- monoclinic K3Mn2As2F13 (C2/m): r2SCAN+U density 3.36 g/cm³, energy above competing phases 29 meV/atom
- Rb2Ni3As4 (Fmmm): r2SCAN+rVV10 net magnetic moment 0.00 μB per atom
- low cristobalite (SiO2): r²SCAN net magnetic moment 0.00 μB per atom
- Be3As2 (P42/nmc): HSE calculated band gap 1.18 eV
- LiBeP (P63mc): r²SCAN density 2.16 g/cm³, energy above competing phases 45 meV/atom, cohesive energy 3.54 eV/atom [experiment: LiBeP (anti-PbFCl type, P4/nmm): density = 1.98 g/cm³]
- triclinic Cu3Ni2O5 (P1): r²SCAN calculated band gap 0.58 eV
- tetragonal PaCl4 (I4_1/amd): r2SCAN+rVV10 calculated band gap 0.86 eV
- monoclinic CsNaAs2O6 (C2): r²SCAN volume 18.7 Å³ per atom